Task: estimate the PBE result for ordered Ge0.375Sn0.375Si0.25 [Cm] (pressure: 1.5 GPa).
Answer: longest Sn–X distance (X = first-shell neighbor) 2.864 Å and volumetric change -2.869 %

Q: What does MACE-MPA-0 (machine-learned potential) give for ZnIn2O4 [Pnma]?
A: The V/N is 14 A^3/atom.

Q: What does r²SCAN give for L12 NbZn3?
A: The near-Fermi-level density of states (DOS, window half-width ≈ 0.2 eV) is 0.328 states/eV per atom, the mean Fermi speed is 5.743 10⁵ m/s, the polycrystalline shear modulus in the Voigt-Reuss-Hill approximation is 79.71 GPa, the Hill-averaged Young's modulus is 199.9 GPa, the elastic stiffness coefficient c11 is 214.1 GPa and the elastic stiffness coefficient c12 is 95.89 GPa.

Task: estimate the PET-MAD-S 1.6 (machine-learned potential) result for WMo2N3 [P-6m2].
Answer: E_f -0.4 eV atom⁻¹